Simulation summary

SevenNet-l3i5 (machine-learned potential) run on ZrPtNiPd3 (R3m) finished: highest zone-centre vibration of the computed cell = 310.9 cm⁻¹
PET-OMAD-S (machine-learned potential) run on Ag4Hg2SiGeSe4Te4 (C2) finished: highest zone-centre vibration of the computed cell = 368.6 cm⁻¹, energy of mixing from Ag2HgGeSe2Te2 and Ag2HgSiSe2Te2 in the C2 structure = 0.442 meV/atom